Simulation summary

Formula & Symmetry & System & Method & Remark & Result & measured \\
\hline
MgSb2I2 & P-3m1 & temperature: 600, bands: hse06, carriers: holes, doping: 19 & AMSET without the carriers' screening of phonons (r2SCAN's bands fitted to HSE06's, with spin-orbit coupling) & - & hole mobility at 600 K (AMSET) 19 cm² V⁻¹ s⁻¹; second-best-axis μ$_p$ at 600 K computed with AMSET 20 cm² V⁻¹ s⁻¹; Fröhlich scattering fraction for holes in the impurity-free crystal at 600 K 78 %; polar optical phonon scattering rate of holes in the pure crystal at 600 K 113.2 per ps; hole mobility at p = 10¹⁹ cm⁻³ and 600 K (AMSET) 14 cm² V⁻¹ s⁻¹; AMSET electrical conductivity at 600 K for a hole concentration of 10¹⁹ cm⁻³ 22 S/cm & - \\
orthorhombic NaLaRh$_2$O$_6$ & Pmn2$_1$ & - & r2SCAN & - & atomic volume 12 Å³ per atom & - \\
monoclinic ordered Ge$_{0.125}$Si$_{0.875}$C & C2 & - & a thermal average over PBEsol's bands (fitted to HSE06's) & - & n-type conductivity effective mass from HSE06 bands 0.298 mₑ; conductivity effective mass of holes from the HSE06 band structure 0.653 mₑ & - \\
cubic RbAu & Fm-3m & - & HSE06 & - & calculated E$_g$ (direct) 2.56 eV & - \\
argutite (GeO$_2$) & - & - & HSE06 & - & calculated E$_g$ (direct) 3.82 eV; calculated energy gap including spin-orbit interaction 3.82 eV & optical gap 5.35 eV (rutile, direct-allowed transition), band gap 4.68 eV (rutile) \\
trigonal BiSnSbO$_6$(0001) slab & P312 & - & r2SCAN & - & IP 5.8 eV & - \\
trigonal Ni$_{15}$Ti$_4$O$_{24}$ & P-3m1 & - & r2SCAN+U & without scattering by spins & r2SCAN+U phonon thermal conductivity in the a direction at 300 K from Boltzmann transport theory 15.81 W/m·K; lattice contribution to the thermal conductivity along b at 300 K (Peierls–Boltzmann equation, r2SCAN with a Hubbard U correction) 15.81 W/m·K; c-axis lattice thermal conductivity at 300 K from the Boltzmann transport equation with r2SCAN+U 14.69 W/m·K; phonon thermal conductivity κ$_{ph}$ in the direction where it is highest, from the Boltzmann equation with r2SCAN+U at 300 K 15.81 W/m·K; orientation-averaged κ$_{ph}$ at 300 K with all elements monoisotopic (Boltzmann transport, r2SCAN with a Hubbard U correction) 15.81 W/m·K & - \\
rhombohedral NaBiTeSe & R3m & temperature: 300, bands: hse06, carriers: holes, doping: 19 & phonons at Γ and the response to a field (r2SCAN+rVV10) & - & static relative permittivity supplied to AMSET 41.4; effective polar phonon energy 20 meV & - \\
SnSi4N6 & P21/m & - & r2SCAN & - & heat of formation -1.0 eV per atom & - \\
orthorhombic TiGeO$_4$ & Cmmm & temperature: 300 & HSE06 & - & HSE06 lattice thermal conductivity κ$_{lat}$ in the c direction at 300 K from the phonon Boltzmann equation 27.17 W/m·K & - \\
tetragonal LiZnGeTaN$_4$ & I-4 & - & r2SCAN & - & theoretical density 6.63 g/cm³; energy above the convex hull of competing phases 113 meV/atom; cohesive energy (E$_{coh}$) 4.95 eV per atom & - \\
cubic Cu$_4$ZnSn & F-43m & - & r2SCAN & - & theoretical density 8.83 g/cm³; cohesive energy (E$_{coh}$) 3.36 eV per atom; N(E$_F$) 0.20 per eV per atom & - \\
orthorhombic MnPdO$_4$ & Fdd2 & - & r2SCAN+U & - & net spin moment 0.0 Bohr magnetons per atom & - \\
orthorhombic B$_2$O$_3$ & Imm2 & temperature: 300 & r2SCAN & - & r2SCAN-BTE phonon thermal conductivity at 300 K, maximised over all directions 198.72 W/m·K; average LTC at 300 K excluding isotope scattering, from r2SCAN Boltzmann transport calculations 145.82 W/m·K; four-phonon (4ph) share of scattering among the phonons responsible for heat transport at 300 K from the Peierls–Boltzmann equation in r2SCAN 1.2 %; phonon mean free path at 50% cumulative lattice thermal conductivity at 300 K (BTE, r2SCAN) 100.7 nm; κ$_L$ along a at 300 K (BTE, r2SCAN) 198.72 W/m·K; phonon thermal conductivity along b at 300 K from r²SCAN Boltzmann transport calculations 121.83 W/m·K & B2O3 (amorphous): thermal conductivity 0.58 W/(m K) (300 K) \\
triclinic ordered Sr$_2$Ge$_{0.5}$Si$_{0.5}$B$_2$O$_7$ & P1 & - & HSE06 & - & calculated band gap 6.5 eV & - \\
LiZrPtIn & F-43m & - & HSE06 & - & calculated E$_g$ (direct) 2.13 eV; theoretical density 9.91 g/cm³; energy above the convex hull of competing phases -101 meV/atom & - \\
tetragonal ZnAl$_2$SiN$_4$ & P-42m & - & r2SCAN & - & high-frequency dielectric constant ε$_∞$ (r2SCAN) 4.58 & - \\
orthorhombic Sc$_3$SbTe$_2$ & Immm & - & r2SCAN+rVV10 & - & heat of formation -1.3 eV per atom & - \\
K8SnBi4 & Fd-3m & - & r2SCAN+rVV10 & - & atomic volume 43 Å³ per atom & - \\
rhombohedral GaGeCN & R3m & - & r2SCAN & - & heat of formation -0.1 eV per atom & - \\
anatase TiO2 & I41/amd & - & optB86b-vdW & - & heat of formation -3.2 eV per atom & formation enthalpy -939.7 kJ/mol (anatase, 298 K) \\
rhombohedral ordered CaYTe$_{0.5}$Se$_{1.5}$ & R-3m & - & r2SCAN & - & net spin moment 0.0 Bohr magnetons per atom & - \\
cubic Cs$_8$SnSb$_4$ & Fd-3m & temperature: 300 & r2SCAN & - & r2SCAN-BTE phonon thermal conductivity at 300 K, maximised over all directions 0.36 W/m·K; average LTC at 300 K excluding isotope scattering, from r2SCAN Boltzmann transport calculations 0.36 W/m·K; four-phonon (4ph) share of scattering among the phonons responsible for heat transport at 300 K from the Peierls–Boltzmann equation in r2SCAN 7.0 %; phonon mean free path at 50% cumulative lattice thermal conductivity at 300 K (BTE, r2SCAN) 27.0 nm; κ$_L$ along a at 300 K (BTE, r2SCAN) 0.36 W/m·K; phonon thermal conductivity along b at 300 K from r²SCAN Boltzmann transport calculations 0.36 W/m·K & - \\
tetragonal BiOI & P4/nmm & wavelength: 430, thickness: 400, diameter: 20, bias: 0.8, gap: HSE06, bands: semilocal & AMSET (on r2SCAN's bands) & - & electron mobility in the photodiode 31.1 cm² V⁻¹ s⁻¹; μ$_h$ (photodiode) 6.7 cm² V⁻¹ s⁻¹ & - \\